Within DFT (r2SCAN), a Zn atom (bonded to 4 O; 2.79 Å from the defect) at interstitial H (charge -1; as a hydroxyl; nearest metals Zn at 2.6 Å, In at 2.7 Å, Ga at 2.7 Å, Zn at 2.8 Å and Ga at 2.9 Å) in low-density amorphous InGaZnO4 (4.75 g/cm³) (remark: not checked against measurements; a learned potential made the glass; metals trap two of the electrons, and in HSE06 such forms are almost never as stable as charge +1; includes a lasting rearrangement of the glass; without the cell's charged background, about 0.2 eV higher per unit of positive charge; with the core hole its sign may differ) is found to have a Zn 1s binding energy shift in the initial-state approximation, relative to the Zn mean in the pristine film of -0.62 eV and a Zn 1s binding energy shift without final-state effects, relative to the same atom in the absence of the defect of 0.00 eV.
The vacancy-vacancy pair (Va_O–Va_Si) in alpha-quartz SiO2 (charge -1, spin 1/2, about C1 symmetry, nucleus: O with 1 Si at 1.60 Å, 2.43 Å from the atom with the most spin) was studied in hybrid DFT (HSE06), where its l = 1 component of the spin population in the atom's PAW sphere equals 0.391 electrons.